DFT results

crystal & space group & system & functional & result \\
\hline
MgRuO4 & I4_1/a, no. 88 & - & TASK & DOS within ~0.4 eV of EF 0.229 states/eV per atom; spin polarization near the Fermi level 63.31 %; largest on-site spin moment 1.165 μ_B \\
KNa2VO4 & I-42m, no. 121 & (100)-oriented surface, 8.6 Å thick layer & r2SCAN & E_vac − E_CBM 2.6 eV \\
BaMgPtGe2 & I-4m2, no. 119 & - & r2SCAN & formation enthalpy -0.7 eV/atom \\
Sr2Ag3ZnAl4 & C222 & Li substituting for Ag (4-fold site), 1 in 9 & r2SCAN & DOS within ~0.4 eV of EF 0.434 states/eV per atom \\